compound	symmetry	method	volume [Å³/atom]
ThCa2As2Br2	R-3m, #166	r²SCAN+rVV10	29.4